AM05 run on YSb2 (P4/nmm) finished: calculated band gap = 0.00 eV
WC run on SrCd2InGe (I4mm, #107) finished: calculated band gap = 0.00 eV
PBEsol+SOC run on MnCuCo4Sn2 (P4/mmm, #123) finished: calculated band gap = 0.00 eV
MS2 run on Sr2CdH6 (I4/mmm) finished: calculated band gap = 1.17 eV
DFT (r2SCAN) run on Sn6Si3C (I-4m2, #119), at 4 GPa finished: calculated band gap = 0.00 eV
DFT (PBEsol) run on Ni6IrCo (P4/mmm) finished: calculated band gap = 0.00 eV
GFN1-xTB (tight binding) run on Si3GeC6 (Cm, #8), -2.4% uniaxial strain parallel to [100] finished: calculated band gap = 1.06 eV
hybrid DFT (HSE06) run on Al2NbVO8 (Pmma, #51), (001) biaxial strain, ε∥ = +2.4%, ε⊥ = 0 finished: calculated band gap = 4.49 eV
OFR2 run on zinc blende CdSe (F-43m, #216), +0.75% uniaxial strain parallel to [111] finished: calculated band gap = 0.73 eV; vs lab value: unstrained CdSe (zincblende, F-43m): band gap = 1.7 eV (300 K)
HSE06+D3(BJ) run on C4N5S3 (P-1, #2), at 1 GPa finished: calculated band gap = 0.00 eV
DD-r2SCANH run on C26H26S2 (P-1, #2) finished: calculated band gap = 4.17 eV
hybrid DFT (HSE06) run on Tl4SnSe8 (R3m, #160) finished: calculated band gap = 0.00 eV
HSEsol run on SbBr3 (P-31m, #162) finished: calculated band gap = 2.69 eV
hybrid DFT (HSE06) run on SrMg5Sn2O (Cm, #8) finished: calculated band gap = 0.00 eV
hybrid DFT (HSE06) run on GaAl5P5Sb (P3m1, #156) finished: calculated band gap = 0.52 eV
hybrid DFT (HSE06) run on Cu2Ni3Sn2 (Cm, #8) finished: calculated band gap = 0.00 eV
SCAN run on Au3Cd (I4/mmm, #139) finished: calculated band gap = 0.00 eV
DFT (LDA) run on Sr4PbTe5 (I4/mmm, #139) finished: calculated band gap = 1.32 eV
DFT (r2SCAN) run on RuCl2F6 (R-3, #148) finished: calculated band gap = 0.00 eV
r2SCAN+rVV10 run on CuCoSnSe4 (Imma, #74) finished: calculated band gap = 0.26 eV
r2SCAN+rVV10 run on CaAt2 (P-3m1, #164), +3% equibiaxial strain in (0001) finished: calculated band gap = 3.26 eV
DFT (LDA) run on SrMgPF (P4/nmm, #129) finished: calculated band gap = 1.63 eV
r2SCAN+D3(BJ) run on InBi2Te4 (R-3m, #166), R-3m configuration, 40% heteroatomic pairs finished: calculated band gap = 0.00 eV
DFT (r2SCAN) run on Y9Al3SO2 (P-3m1, #164), uniaxial ε_[0001] = +1.5%, ε⊥ = 0 finished: calculated band gap = 0.00 eV